Simulation summary

| Compound | Space group | System | Method | Remark | Result |
|---|---|---|---|---|---|
| PdNi2B | Cmcm | under biaxial strain of +0.5% in the (001) plane | BLYP | - | density of states within about 0.2 eV of the Fermi level 0.613 states/eV per atom |
| Fe2PtNiN | P4/mmm | at 5 gigapascals | HSE06 | - | density of states within about 0.2 eV of the Fermi level 0.287 states/eV per atom; spin polarisation near the Fermi level -45.24 %; largest spin moment on one atom 3.133 μB |
| HgAsP | C2 | uniaxial strain ε = -3.6% along [010] | r2SCAN | - | density of states within about 0.2 eV of the Fermi level 0.192 states/eV per atom |
| Ni3Au2Zn3 | P-4m2 | uniaxial strain ε = -1.5% along [001] | r2SCAN | - | density of states within about 0.2 eV of the Fermi level 0.361 states/eV per atom; energy relative to the unstrained cell 0.770 meV/atom; uniaxial stress, positive in tension -1.356 GPa |
| Cr6IrRh | Pm-3 | - | r2SCAN | - | density of states within about 0.2 eV of the Fermi level 1.415 states/eV per atom |
| Ta4Mo3 | C2/m | +1% (001) biaxial strain, out-of-plane dimension fixed | PBEsol | - | density of states within about 0.2 eV of the Fermi level 0.708 states/eV per atom; energy relative to the unstrained cell 5.249 meV/atom; mean in-plane stress, positive in tension 5.204 GPa |
| Ba2IrO4 | I4/mmm | under biaxial strain of +1% in the (001) plane | rSCAN | - | density of states within about 0.2 eV of the Fermi level 0.545 states/eV per atom |
| NiPtSe2 | Pnnm | - | vdW-DF2 | - | density of states within about 0.2 eV of the Fermi level 0.608 states/eV per atom |
| Ru2FeNiAl4 | P4mm | - | LAK | - | density of states within about 0.2 eV of the Fermi level 0.450 states/eV per atom; spin polarisation near the Fermi level -24.61 %; largest spin moment on one atom 2.378 μB |
| SrAuSn2 | Cmcm | +2% uniaxial strain along [100], other dimensions held | vdW-DF3-opt1 | - | density of states within about 0.2 eV of the Fermi level 0.367 states/eV per atom |
| Ir3Pt2Al5 | P4/mmm | +2% biaxial strain in the (001) plane, other dimensions held | PBEsol | - | density of states within about 0.2 eV of the Fermi level 0.267 states/eV per atom; energy relative to the unstrained cell 15.94 meV/atom; mean in-plane stress, positive in tension 9.014 GPa |
| Mo2S3 | P21/m | +0.5% uniaxial strain along [010] | PBEsol | - | density of states within about 0.2 eV of the Fermi level 0.433 states/eV per atom; energy relative to the unstrained cell 0.250 meV/atom; uniaxial stress, positive in tension 1.110 GPa |
| Cr3Au | Pm-3n | - | HSE03 | - | density of states within about 0.2 eV of the Fermi level 0.781 states/eV per atom |
| Lu3CAs | Cmcm | - | r2SCAN+SOC | - | density of states within about 0.2 eV of the Fermi level 0.603 states/eV per atom |
| MgGe2 | R-3m | - | r2SCAN | - | density of states within about 0.2 eV of the Fermi level 0.235 states/eV per atom; mean Fermi velocity 7.546 10⁵ m/s; shear modulus (Hill average) 32.52 GPa; Young's modulus (Hill average) 82.65 GPa; elastic constant C11 115.9 GPa; elastic constant C12 29.72 GPa |
| In2Al2PAs3 | Cmmm | at 8 gigapascals | LDA | - | density of states within about 0.2 eV of the Fermi level 0.440 states/eV per atom |
| CsTcBr6 | R-3m | in the CsTcCl6 lattice | r2SCAN | - | density of states within about 0.2 eV of the Fermi level 0.864 states/eV per atom |
| Zr4N5 | I4/m | under biaxial strain of +1.6% in the (001) plane | MS0 | - | density of states within about 0.2 eV of the Fermi level 0.217 states/eV per atom |
| Mg6SnAl | P4/mmm | under biaxial strain of +1% in the (100) plane | vdW-DF2 | - | density of states within about 0.2 eV of the Fermi level 0.441 states/eV per atom; energy relative to the unstrained cell 1.006 meV/atom; mean in-plane stress, positive in tension 0.668 GPa |
| NiAl5 | P-3m1 | - | HSE06 | - | density of states within about 0.2 eV of the Fermi level 0.303 states/eV per atom |
| MnPt2Al | Cmmm | - | PBEsol | not the ground state | density of states within about 0.2 eV of the Fermi level 0.427 states/eV per atom; mean Fermi velocity 4.518 10⁵ m/s; spin polarisation near the Fermi level -14.37 %; largest spin moment on one atom 3.613 μB; orbital moment of the most magnetic element 0.047 μB |
| InBi | Fm-3m | - | rSCAN | - | density of states within about 0.2 eV of the Fermi level 0.633 states/eV per atom; mean Fermi velocity 10.77 10⁵ m/s |
| CrRu2Rh6 | C2/m | under biaxial strain of +2.4% in the (001) plane | HSE06 | - | density of states within about 0.2 eV of the Fermi level 0.790 states/eV per atom; energy relative to the unstrained cell 26.60 meV/atom; mean in-plane stress, positive in tension 12.62 GPa |
| HfRh5 | Cmmm | +1% biaxial strain in the (001) plane | r2SCAN | - | density of states within about 0.2 eV of the Fermi level 1.108 states/eV per atom; energy relative to the unstrained cell 3.315 meV/atom; mean in-plane stress, positive in tension 3.504 GPa |